When orthorhombic MoNb<sub>2</sub>Ge<sub>6</sub>(001) surface in C222, orthorhombic (6.7 Å slab) is calculated with DFT-LDA, the electronic density of states near the Fermi level (within about 0.2 eV) is 0.889 states/eV per atom.

When the (001) surface of YIrGa in Pnma (3.8 Å film) is calculated with SCAN+rVV10 (remark: doubtful), the electronic density of states near the Fermi level (within about 0.2 eV) is 0.512 states/eV per atom.

When trigonal CuAg<sub>8</sub>(0001) surface in P-31m, trigonal (20.8 Å slab) is calculated with r²SCAN, the electronic density of states near the Fermi level (within about 0.2 eV) is 0.270 states/eV per atom.

We ran r²SCAN on monoclinic NiPdGe<sub>2</sub>(010) surface in P2<sub>1</sub>/m, monoclinic (7.0 Å slab) and found that its electronic density of states near the Fermi level (within about 0.2 eV) is 0.422 states/eV per atom.

We ran PBEsol+SOC on cubic ZnIrMnTi in F-43m, cubic and found that its electronic density of states near the Fermi level (within about 0.2 eV) is 1.201 states/eV per atom, its maximum local spin moment is 2.738 Bohr magnetons and its maximum absolute local orbital moment is 0.104 Bohr magnetons.

When orthorhombic NiIr<sub>2</sub>(100) surface in Immm, orthorhombic (12.1 Å slab) is calculated with rev-vdW-DF2, the electronic density of states near the Fermi level (within about 0.2 eV) is 1.394 states/eV per atom.

When tetragonal Ru<sub>3</sub>WTi<sub>4</sub>(110) surface in P4/mmm, tetragonal (10.8 Å slab) is calculated with r²SCAN, the electronic density of states near the Fermi level (within about 0.2 eV) is 0.843 states/eV per atom.

We ran MS-B86bl on the (001) surface of TaW3Mo8 in Immm (4.7 Å film) (remark: doubtful) and found that its electronic density of states near the Fermi level (within about 0.2 eV) is 1.837 states/eV per atom.